Calculated properties

Calculations on RbKFeCl₄ in P2₁, no. 4 with r2SCAN+U+rVV10 yield an effective mass of holes in the b direction of 12 m_0 and a mh* along a of 18 m_0.